First-principles data

Within RPBE//rev-vdW-DF2, the loss of one H atom from adsorbed CHCHCHCCCHO to the Ru(10-11) surface, leaving CHCHCHCCCO* and H* (remark: not checked against measurements) is found to have a reaction energy relative to isolated adsorbed species, without coadsorbate interactions of 0.17 eV.

the reaction MoCl4* + Si* → MoCl3* + SiCl* on the Mo(110) surface was studied in RPBE//rev-vdW-DF2 (remark: this method puts whole depositions too far uphill), where its reaction energy relative to isolated adsorbed species, without coadsorbate interactions equals 0.51 eV.

Within r²SCAN+rVV10//rev-vdW-DF2, the loss of one H atom from adsorbed NH2NH to the Rh(211) surface, leaving NH2N* and H* (remark: not checked against measurements; the slab's lower magnetic state isn't used) is found to have a reaction energy relative to isolated adsorbed species, without coadsorbate interactions of 0.02 eV.

the reaction CH3CH* → CH3C* + H* on Ni(111) was studied in optB88-vdW//rev-vdW-DF2 (remark: not checked against measurements), where its reaction energy relative to isolated adsorbed species, without coadsorbate interactions equals -0.62 eV.

Within optB88-vdW//r²SCAN+rVV10, the reaction BuSH → SBu* + H* (by S-H scission, opening one of the surface's Si-O bonds; BuSH = butanethiol) on methylated amorphous SiO2 (a model of SiOCH), with 2.8 Si-CH3 and 1.4 OH per nm² (1.45 nm² cell) (remark: not checked against measurements; one patch of a glass that a learned potential made; the slab may have a lower form) is found to have a reaction energy to the adsorbed products, relative to the separated reactants of -0.46 eV.

Within RPBE//rev-vdW-DF2, the reaction BH2OC(CF3)(CHC(CF3)(O))* → hfac* + BH2* on Ir(111) (hfac: hexafluoroacetylacetonate) (remark: not checked against measurements; a bond is so stretched that an adsorbate may be little more than its pieces) is found to have a reaction energy relative to isolated adsorbed species, without coadsorbate interactions of 0.07 eV.

Within optB88-vdW//rev-vdW-DF2, the step NbCl2* + H* → NbCl* + HCl* on NbSi2(10-12) with Si termination (remark: this method puts whole depositions too far uphill; the surface itself rearranges) is found to have a reaction energy relative to isolated adsorbed species, without coadsorbate interactions of 1.53 eV.